migration of atomic nitrogen into the Rh(211) stepped surface, the most weakly bound atom of an adsorbed layer of 5.6 N atoms/nm² (4 per cell), with the others left on the surface, from its most stable site on the surface to that up to 2.15 Å deep | r2SCAN+rVV10 + harmonic transition-state theory on rescaled rev-vdW-DF2 geometries and vibrations (remark: not checked against measurements; the slab may have a lower magnetic state; metastable, as a structure with two adatoms bonded lies lower) | base-10 logarithm of the rate constant in s⁻¹ at 200 °C: 1.3 | base-10 logarithm of the rate constant in s⁻¹ at 300 °C: 3.3 | base-10 logarithm of the rate constant in s⁻¹ at 400 °C: 4.6